Simulation summary

TaPtSe2Te2 (space group P-3m1) / LDA / DOS near EF (about ±0.4 eV) 0.400 states/eV per atom